DFT results

## orthorhombic In2GaAs2Sb(010) surface (space group Imm2), slab thickness = 6.5 Å
HSE03 results
ionisation energy: 4.8 eV

## MgGeN2 (space group P3m1), (11-20) surface, 4.9 Å film
r²SCAN+D3(BJ) results
ionisation energy: 5.4 eV

## monoclinic GeSiN2O(100) surface (space group P2_1), slab thickness = 4.8 Å
PBE+D3(BJ) results
ionisation energy: 6.8 eV

## ferroelectric LiNbO3 (space group R3c), (11-20) surface, 10.1 Å film
DFT-LDA results
ionisation energy: 7.3 eV

## orthorhombic Li2GeO3 (lithium metagermanate) (space group Cmc2_1), (100) slab, slab thickness = 14.4 Å
HSE06@PBE results
ionisation energy: 7.6 eV

## tetragonal BeO (beryllium monoxide) (space group P4_2/mnm), (001) slab, slab thickness = 9.4 Å
PBE+D3 results
ionisation energy: 6.9 eV

## hexagonal BAs (boron monoarsenide) (space group P-6m2), 2D slab, 1L
HSE06@PBE results
ionisation energy: 5.1 eV

## tetragonal LaZnSbO(100) surface (space group P4/nmm), slab thickness = 4.2 Å
HSEsol results
ionisation energy: 4.0 eV

## RbF (space group Fm-3m), (001) surface, 8.2 Å film
DFT (PBE) results
ionisation energy: 5.6 eV

## trigonal Ga2SeS (space group P3m1), 2D slab, 4 monolayers
PBE+D3 results
remark: doubtful
ionisation energy: 5.7 eV

## tetragonal Pb3SnSeTe3(110) surface (space group P4/mmm), slab thickness = 6.4 Å
DFT (PBE) results
ionisation energy: 4.3 eV

## orthorhombic Ge2SeTe (space group Pmc2_1), 2D slab, 2 monolayers
DFT-LDA results
remark: doubtful: the cells may differ in a second way, such as a distortion that only some of them made, so their differences needn't come from the stated change
ionisation energy: 4.5 eV